Task: estimate the GGA-PBEsol result for Hf2ZrNbO8 (Amm2).
Answer: mass per unit volume 8.608 g/cm³, average nearest-neighbour interatomic distance 2.051 Å, a 3.556 Å, lattice parameter b 7.112 Å, c-axis lattice parameter 10.21 Å and average nearest-neighbor distance at the 4-coordinate Nb site 2.031 Å

Task: estimate the GGA-PBEsol result for Ge2Ni2PdPtSi2 (Pm, #6).
Answer: mass per unit volume 9.240 g/cm³, average nearest-neighbour interatomic distance 2.346 Å, a 5.418 Å, lattice parameter b 3.480 Å, c-axis lattice parameter 5.913 Å and conventional-cell β 90.12 °